Sc4AsTe4 (space group I4/m)
functional: PET-OMAD-S (machine-learned potential)
formation energy per atom: -1.2 eV atom⁻¹